Computed values

- amorphous gallium zinc oxide with an atomic Ga:Zn ratio of 5:1, Ga atom (bonded to 5 O; 3.93 Å from the defect) at an O vacancy (charge +2; the missing O was bonded to 2 Ga and 1 Zn; nearest metals Ga at 2.0 Å, Ga at 2.1 Å, Zn at 2.5 Å, Ga at 3.6 Å and Zn at 3.7 Å): r²SCAN (remark: such values missed their lab check; a learned potential made the glass) ⁷¹Ga NMR quadrupolar coupling parameter C_Q 13.7 MHz, electric-field-gradient (EFG) asymmetry η 0.27